Simulation summary

Within r2SCAN meta-GGA, an extra Ni atom in amorphous Nb2O5 (charge +3, mean over cells' lowest sites) (remark: a learned potential made the glass) is found to have a QTAIM charge of Ni of 1.46 e and a total spin magnetic moment of 1 μ_B.

A surface Ni atom (bonded to 9 Ni, and to Cl of the adsorbate; level with the adsorbate-free surface's top heavy atom; one of 7 alike) beside the adsorbed product of the step MoCl5 → MoCl4* + Cl* on adsorbate-free Ni (111) facet (adsorption density 1.20 nm⁻²) was studied in r2SCAN on r2SCAN+rVV10 geometries (remark: the product may have lower forms), where its Bader charge on Ni in the ground state equals 0.12 e, its Bader charge on Ni in the core-hole state, including the charge of the hole equals 0.24 e, its Ni atomic spin moment (ground state) equals 0.83 μ_B, its local spin moment of Ni in the presence of the core hole equals -0.03 μ_B and its range (max − min) of Ni 2p3/2 shifts over like atoms in the initial-state approximation equals 0.13 eV.

Within r2SCAN meta-GGA, Ni migration by the vacancy mechanism in NbAl3 (space group I4/mmm) (on Al's site, paired with a vacancy of Al) is found to have a net Bader charge of the Ni atom in the transition state of -1.05 e, a magnetic moment of Ni at the transition state of 0.82 μ_B, a V_rel (saddle point) of -2.2 Å^3, a shortest Ni–Al separation in the transition-state geometry of 2.37 Å and a shortest Ni–Nb separation in the transition-state geometry of 2.57 Å.

Within r2SCAN meta-GGA, an extra Ni atom in organosilicate glass (SiCOH) with one methyl group to three Si (charge +1, mean over cells' lowest sites) (remark: the glass is a bond-switching model) is found to have a QTAIM charge of Ni of 0.75 e and a total spin magnetic moment of 1 μ_B.

Within r2SCAN meta-GGA, an extra Ni atom in low-density amorphous SiO2 (charge state -1, averaged over the lowest-energy site in each cell) (remark: the glass is a bond-switching model) is found to have a QTAIM charge of Ni of 0.18 e and a total spin magnetic moment of 1 μ_B.